When Ba2Ag3Sn5 (P-4m2) is calculated with r2SCAN, the Fermi-level density of states g(EF) in the presence of SOC is 0.32 per eV per atom. When MnCuAu4 (P4/mmm) is calculated with r2SCAN, the Fermi-level density of states g(EF) in the presence of SOC is 0.30 per eV per atom. We ran r2SCAN on TaMn (Pm-3m) and found that its Fermi-level density of states g(EF) in the presence of SOC is 0.21 per eV per atom and its cohesive energy with SOC is 5.52 eV atom⁻¹. When Sr2AgAuBi2 (P-6m2) is calculated with r2SCAN+rVV10, the Fermi-level density of states g(EF) in the presence of SOC is 0.02 per eV per atom. When La5HgTe4 (I4/m) is calculated with r2SCAN+rVV10, the Fermi-level density of states g(EF) in the presence of SOC is 0.48 per eV per atom. We ran r2SCAN on HfMnGa (P63/mmc) and found that its Fermi-level density of states g(EF) in the presence of SOC is 0.41 per eV per atom. When Pt4Cu5Al (P-1) is calculated with r2SCAN, the Fermi-level density of states g(EF) in the presence of SOC is 0.35 per eV per atom and the cohesive energy with SOC is 4.72 eV atom⁻¹. We ran r2SCAN on Ru2ZnSb (Fm-3m) and found that its Fermi-level density of states g(EF) in the presence of SOC is 0.31 per eV per atom. We ran r2SCAN on Ta5Mo2 (P-1) and found that its Fermi-level density of states g(EF) in the presence of SOC is 0.98 per eV per atom. When RuPtZnAl (F-43m) is calculated with r2SCAN, the Fermi-level density of states g(EF) in the presence of SOC is 0.28 per eV per atom and the cohesive energy with SOC is 4.74 eV atom⁻¹. We ran r2SCAN on Ni3Sn2 (R-3m) and found that its Fermi-level density of states g(EF) in the presence of SOC is 0.57 per eV per atom. When LaAu2Zn4 (Cmmm) is calculated with r2SCAN, the Fermi-level density of states g(EF) in the presence of SOC is 0.40 per eV per atom. When LaAcCuS4 (P21/m) is calculated with r2SCAN, the Fermi-level density of states g(EF) in the presence of SOC is 0.09 per eV per atom. When Ba2MgBi3 (Pnma) is calculated with r2SCAN+rVV10, the Fermi-level density of states g(EF) in the presence of SOC is 0.34 per eV per atom. We ran r2SCAN on SrIrPd2Al4 (R-3m) and found that its Fermi-level density of states g(EF) in the presence of SOC is 0.46 per eV per atom. When Ti4MnIr5 (P4/mmm) is calculated with r2SCAN, the Fermi-level density of states g(EF) in the presence of SOC is 0.74 per eV per atom and the cohesive energy with SOC is 6.20 eV atom⁻¹. When AcTl2O (P4/nmm) is calculated with r2SCAN+rVV10, the Fermi-level density of states g(EF) in the presence of SOC is 0.24 per eV per atom. When Mg5Au6Al (Immm) is calculated with r2SCAN, the Fermi-level density of states g(EF) in the presence of SOC is 0.27 per eV per atom. We ran r2SCAN on La2IrPd3Ge4 (P4mm) and found that its Fermi-level density of states g(EF) in the presence of SOC is 0.54 per eV per atom. We ran r2SCAN+rVV10 on K2TlPbBr6 (P21/c) and found that its Fermi-level density of states g(EF) in the presence of SOC is 0.42 per eV per atom. We ran r2SCAN on Hf4Co2Zn5 (P2/m) and found that its Fermi-level density of states g(EF) in the presence of SOC is 0.55 per eV per atom and its cohesive energy with SOC is 3.93 eV atom⁻¹. When Au2PdAl (P4/mmm) is calculated with r2SCAN, the Fermi-level density of states g(EF) in the presence of SOC is 0.47 per eV per atom. When La2Pt6CuB (R-3m) is calculated with r2SCAN, the Fermi-level density of states g(EF) in the presence of SOC is 0.34 per eV per atom and the cohesive energy with SOC is 5.72 eV atom⁻¹. When Ba3Ce2ThBi6 (C2/m) is calculated with r2SCAN+rVV10, the Fermi-level density of states g(EF) in the presence of SOC is 0.48 per eV per atom. We ran r2SCAN on MoAlSb (I4mm) and found that its Fermi-level density of states g(EF) in the presence of SOC is 0.09 per eV per atom. When BaAu2Si2 (I4/mmm) is calculated with r2SCAN, the Fermi-level density of states g(EF) in the presence of SOC is 0.37 per eV per atom. When Ni8IrS8 (Fm-3m) is calculated with r2SCAN, the Fermi-level density of states g(EF) in the presence of SOC is 0.68 per eV per atom and the cohesive energy with SOC is 4.37 eV atom⁻¹. We ran r2SCAN on Mg14NiBi (P-6m2) and found that its Fermi-level density of states g(EF) in the presence of SOC is 0.40 per eV per atom. When CaY2CSb (P4/mmm) is calculated with r2SCAN, the Fermi-level density of states g(EF) in the presence of SOC is 0.39 per eV per atom. We ran r2SCAN on Ta4Ni4Ir5 (I4/m) and found that its Fermi-level density of states g(EF) in the presence of SOC is 0.47 per eV per atom and its cohesive energy with SOC is 6.68 eV atom⁻¹. We ran r2SCAN on In4Ga5Sn (P4/nmm) and found that its Fermi-level density of states g(EF) in the presence of SOC is 0.42 per eV per atom. When Ni6Rh2Pt (C2/m) is calculated with r2SCAN, the Fermi-level density of states g(EF) in the presence of SOC is 1.09 per eV per atom and the cohesive energy with SOC is 4.80 eV atom⁻¹.